Simulation summary

crystal  case  method  normal stress at 0% strain [GPa]  normal stress at 3% strain [GPa]  normal stress at 6% strain [GPa]  normal stress at 9% strain [GPa]  normal stress at 12% strain [GPa]  normal stress at 15% strain [GPa]
Σ51 (117)[1-10] symmetric tilt grain boundary in fcc Cu  tension along z (GB normal) at 0 K, εxx = εyy = 0, 48-site bicrystal, min. width 2.5 Å, inter-GB distance 12 Å, ENCUT = 450 eV, εzz referred to the pure bicrystal length, σzz > 0 for tension  DFT-PBEsol  -0.2  5.4  10.0  13.9  17.1  17.9